Simulation summary

Q: What does r²SCAN give for potassium Kurrol's salt (KPO3) (space group P21/c, no. 14)?
A: The elastic modulus c46 is 3.2 GPa.

Task: estimate the r²SCAN result for K2EuP4O12 (space group I-4).
Answer: magnetic moment at the Eu site 6.77 Bohr magnetons

Q: What does r²SCAN+U+rVV10 give for NaLi2MnBr6 (space group P1)?
A: The electron mass 4° off the [110] direction is 1.2 m0, the electron mass 12° off the [10−1] direction is 3.9 m0 and the electron mass 26° off the [1−11] direction is 32 m0.

Q: What does r²SCAN+U give for PmCrWO6 (space group P-31c, no. 163)?
A: The minimum tungsten–oxygen bond distance d_min is 1.92 Å, the minimum chromium–oxygen bond distance d_min is 1.98 Å and the minimum promethium–oxygen bond distance d_min is 2.38 Å.